DFT results

zirconium dodecaboride in Fm-3m was studied in PBEsol, where its lowest ω_opt(Γ) (< 0 if imaginary) equals 184.5 cm⁻¹.